crystal & system & theory & remark & result \\
\hline
Br-covered Ag(100) at a coverage of 18.1 Br atoms/nm², starting from the clean surface & reaction HBr(g) → Br(surface) + 1/2 H2(g), 1.33 nm² surface cell & rev-vdW-DF2//r²SCAN+rVV10 & r2SCAN+rVV10 missed its lab check; a rebuilt layer, which a real surface needn't reach & avg. reaction energy, zero to current coverage -0.71 eV \\
single tantalum adatom at an A-type step, with its square microfacet, on Co(0001) & - & transition-state theory on RPBE & the same calculation in r2SCAN+rVV10 missed its lab check on barriers & hop-over (roll-over) step-descent rate per path at 25 °C 2.5e-06 s⁻¹; hop-over (roll-over) step-descent rate per path at 100 °C 0.0098 s⁻¹; hop-over (roll-over) step-descent rate per path at 250 °C 120 s⁻¹; hop-over (roll-over) step-descent rate per path at 400 °C 22000 s⁻¹ \\